| Crystal | Symmetry | System | Method | Volume [Å3/atom] |
|---|---|---|---|---|
| AuCuNiSn | Ama2, No. 40 | - | r2SCAN meta-GGA | 15.1 |
| Zr$_{3}$Nb$_{4}$N$_{7}$ | R-3m, No. 166 | under an applied pressure of 6 GPa | DFT (PBEsol) | 10.8 |
| ordered GeSe$_{0.75}$Te$_{0.25}$ | Pm, No. 6 | uniaxially strained by +1.6% along [010] | r²SCAN+rVV10 | 24.9 |
| InGeS3 | P-31m | - | PET-OMAD-S+D3(BJ) (machine-learned potential) | 20.8 |
| Ba$_{3}$Tb$_{2}$O$_{5}$Cl$_{2}$ | I4/mmm, No. 139 | - | SevenNet-l3i5 (machine-learned potential) | 21.2 |
| Hf2Ag2ZnF14 | C2/m | - | HSE06 hybrid DFT | 14.4 |
| GdLaO$_{3}$ | P6$_{3}$/mmc, No. 194 | - | r2SCAN meta-GGA | 17.4 |
| ordered InAu$_{2}$Sb$_{0.5}$P$_{0.5}$ | I4/mmm, No. 139 | - | SCAN+rVV10 | 20.8 |